DFT results

| Crystal | Space group | Functional | Lowest zone-center optical phonon frequency (negative if imaginary) [1/cm] |
|---|---|---|---|
| Pb2CdI6 | P-31m | PET-OMAD-S+D3(BJ) (machine-learned potential) | 10.87 |